rhombohedral Co1 O2 Tl1 in R32, No. 155 was studied in r2SCAN, where its net magnetization equals 0.00 μB/atom. Within PBE, triclinic Gd1 O6 Sc1 Y2 in P-1, No. 2 is found to have a net magnetization of 0.00 μB/atom. Within r2SCAN, tetragonal Cr5 S8 Zn1 in I-4m2, No. 119 is found to have a net magnetization of 1.14 μB/atom. Within r2SCAN+U, Mn2Ta2O9 in P1 is found to have a net magnetization of 0.00 μB/atom. orthorhombic Hf1 O5 Sc2 in Cmcm, No. 63 was studied in PBE, where its net magnetization equals 0.00 μB/atom. Within r2SCAN, tetragonal Ca1 Cl2 Eu2 F4 in I4/mmm, No. 139 is found to have a net magnetization of 1.56 μB/atom. Within PBE, RuOs4Ir4 in I4/mmm is found to have a net magnetization of 0.00 μB/atom. cubic Au5 Gd4 Sn3 in P-43m, No. 215 was studied in r2SCAN, where its net magnetization equals 2.43 μB/atom. hexagonal Mn4 P3 Zr2 in P-62m, No. 189 was studied in r2SCAN, where its net magnetization equals 0.00 μB/atom. cubic Co1 Mn3 N1 in Pm-3m, No. 221 was studied in r2SCAN, where its net magnetization equals 2.46 μB/atom. monoclinic S8 Sc5 Tl1 in C2/m, No. 12 was studied in r2SCAN, where its net magnetization equals 0.00 μB/atom. Within r2SCAN, Zr3Ru4SnTe2 in P3m1 is found to have a net magnetization of 0.00 μB/atom. Within r2SCAN+rVV10, tetragonal Al1 Be1 O6 Re1 in P-421m, No. 113 is found to have a net magnetization of 0.00 μB/atom. rhombohedral La1 O6 Sb1 Sr2 in R-3, No. 148 was studied in r2SCANh, where its net magnetization equals 0.00 μB/atom. tetragonal F6 Hg1 Tc1 in P4/m, No. 83 was studied in r2SCAN, where its net magnetization equals 0.00 μB/atom. orthorhombic Hg2 Pt1 Se2 in Pbam, No. 55 was studied in r2SCAN+rVV10, where its net magnetization equals 0.00 μB/atom. Within r2SCAN, trigonal C2 Cl4 Na3 Sc3 in P-3m1, No. 164 is found to have a net magnetization of 0.00 μB/atom. Within r2SCAN+U+rVV10, orthorhombic Ba1 Cr1 O2 in Cmcm, No. 63 is found to have a net magnetization of 0.00 μB/atom. trigonal C6 F1 Rb1 in P-3m1, No. 164 was studied in r2SCAN+rVV10, where its net magnetization equals 0.00 μB/atom. triclinic Cl4 S1 in P-1, No. 2 was studied in r2SCAN+D4, where its net magnetization equals 0.00 μB/atom. rhombohedral P3 Rh1 Si3 in R3m, No. 160 was studied in r2SCAN, where its net magnetization equals 0.00 μB/atom. cubic Pb3 S4 Sr1 in Pm-3m, No. 221 was studied in r2SCAN+rVV10, where its net magnetization equals 0.00 μB/atom. Within r2SCAN, tetragonal N4 Ti4 Zr1 in I4/m, No. 87 is found to have a net magnetization of 0.00 μB/atom. Within r2SCAN, tetragonal Fe1 Sb1 Zr6 in P42/mnm, No. 136 is found to have a net magnetization of 0.00 μB/atom.